DFT results

At the SevenNet-l3i5 (machine-learned potential) level, VPd₆Cu₂ (C2/m) shows a bulk modulus of 160 GPa.
According to PET-MAD-S 1.6 (machine-learned potential), La₂SnGe₂ (P4/mbm) has a bulk modulus of 55 GPa.